Calculated properties

Calculations on MoO$_7$Ta$_2$ in Pnna with r2SCAN+U+rVV10 (remark: the magnetic order is undecided) yield a largest atomic magnetic moment of 1.13 Bohr magnetons, a magnetisation μ$_{0M}$ of 0.20 T and a lowest energy among non-FM spin configurations, referenced to FM of 0.0 meV per magnetic atom.
With r2SCAN+U+rVV10, we obtain for CoO$_6$PSb in I4$_1$/amd a largest atomic magnetic moment of 2.55 Bohr magnetons, a magnetisation μ$_{0M}$ of 0.00 T and a lowest energy among non-FM spin configurations, referenced to FM of -5 meV per magnetic atom.
With r2SCAN+rVV10, we obtain for OsScTe$_4$Tm$_4$ in Cm (remark: 4f moments left out) a largest atomic magnetic moment of 0.11 Bohr magnetons, a magnetisation μ$_{0M}$ of 0.04 T and an absolute DOS spin polarization at E$_F$ of 38 %.
Calculations on CoMnN$_2$Sr in Cmcm with r2SCAN yield a largest atomic magnetic moment of 2.65 Bohr magnetons, a magnetisation μ$_{0M}$ of 0.00 T, an absolute DOS spin polarization at E$_F$ of 0.00 % and a lowest energy among non-FM spin configurations, referenced to FM of -76 meV per magnetic atom.
With r2SCAN, we obtain for B$_2$CrTaV in I4/m a largest atomic magnetic moment of 0.55 Bohr magnetons, a magnetisation μ$_{0M}$ of 0.04 T and an absolute DOS spin polarization at E$_F$ of 35 %.
Calculations on AsMn$_3$ in Cmcm with r2SCAN+rVV10 yield a largest atomic magnetic moment of 3.86 Bohr magnetons, a magnetisation μ$_{0M}$ of 0.00 T and an absolute DOS spin polarization at E$_F$ of 0.00 %.
Calculations on BaCuF$_7$Zn in P2$_1$/c with r2SCAN yield a largest atomic magnetic moment of 1.20 Bohr magnetons, a magnetisation μ$_{0M}$ of 0.00 T and a lowest energy among non-FM spin configurations, referenced to FM of -3.4 meV per magnetic atom.
Calculations on Pt$_2$ScTi in P4/mmm with r2SCAN yield a largest atomic magnetic moment of 0.44 Bohr magnetons, a magnetisation μ$_{0M}$ of 0.00 T, an absolute DOS spin polarization at E$_F$ of 0.00 % and a lowest energy among non-FM spin configurations, referenced to FM of -4 meV per magnetic atom.